First-principles data

1. rocksalt scandium nitride [#225]: rev-vdW-DF2 (remark: doubtful: it includes the strain energy of another functional's geometry) formation energy -2.20 eV per atom; vs experiment: formation enthalpy -1.474 eV/atom (single crystal, 298 K)
2. ScAlN2 [I41/amd], (001) surface, 4.2 Å film: DFT-PBEsol ionization energy 3.68 eV
3. TiHfS4 [#7]: DFT-PBEsol (remark: doubtful) electron effective mass 2.46 electron masses
4. In2Sc2YN5 [#44], (010) facet, film thickness 7.0 Å: DFT-PBE surface energy 0.89 J/m²
5. Al4Te2SeS [P3m1]: HSEsol computed band gap 1.47 eV
6. CoO8I2 [#148]: rev-vdW-DF2 magnetic moment 0.06 μB per atom
7. RhSrBaO4 [#107]: r2SCAN+rVV10 (remark: doubtful) volume 14.3 Å³ per atom
8. GeO2 (germanium dioxide) [#194]: DFT (LDA) formation energy -1.49 eV per atom; vs experiment: GeO2 (phase not stated): formation enthalpy -138.7 kcal/mol (crystalline)
9. wurtzite boron phosphide, (10-10) facet, film thickness 8.3 Å: HSE06@PBE electron affinity 4.06 eV
10. Cu2In2S3Se [C2], neutral S vacancy (site 1 of 2), 32-atom cell, from the pure elements: r2SCAN+D3(BJ)+SOC (remark: doubtful: it includes the strain energy of another functional's geometry) formation energy 2.36 eV
11. WSSe [Cm], sheet, 2 layers: r2SCAN+D3(BJ) mean distance to the nearest neighbour 2.444 Å, height between the outermost atoms 9.865 Å, mean spacing of the layers 6.432 Å
12. TeSe [#123]: DFT-PBEsol volume 26.8 Å³ per atom